Calculations on the band of the bend of CH bonded to two C and Ru (mixed with the C-C stretch of CH bonded to two C and Ru; the 4th highest in wavenumber of 5 such; one mode per cell) at the reacting site before the step O-Ru(C5H5)* + H2O → O-Ru(OH)* + CpH (earlier: RuCp2 binds at O-H and loses Cp as CpH) on (101)-oriented alpha-cristobalite SiO₂ with 4.9 Q3 Si-OH surface sites per nm² (1.6 nm² cell) with r2SCAN+rVV10 yield a share of the named motion in the band of 45 %.